{"formula": "gas-phase reaction RuCpI(CO)2 → RuI(CO)2 + Cp", "xc": "a collision-limit estimate on ωB97M-V//PBE0-D3(BJ)", "remark": "not checked against measurements", "log10 of the upper limit to the high-pressure-limit rate constant (s⁻¹) at 200 °C": -19.9, "log10 of the upper limit to the high-pressure-limit rate constant (s⁻¹) at 300 °C": -12.7, "log10 of the upper limit to the high-pressure-limit rate constant (s⁻¹) at 400 °C": -7.7}
{"formula": "clean Pd(111)", "case": "etch step CCl4(g) → CCl3 (on 2 Pd) + Cl (on 3 Pd), where the CCl3 is held only through its Cl, with no bond from its C to the surface (CCl4 breaking its C-Cl bond), surface area of 1.05 nm² per cell", "xc": "transition-state theory on r2SCAN+rVV10", "remark": "not checked against measurements; a barrierless path may exist; r2SCAN+rVV10's magnetism here may be an artefact", "log10 k (k in s⁻¹) at 25 °C, starting from the adsorbed state": 10.6, "log10 k (k in s⁻¹) at 250 °C, starting from the adsorbed state": 11.5, "log10 k (k in s⁻¹) at 600 °C, starting from the adsorbed state": 11.9}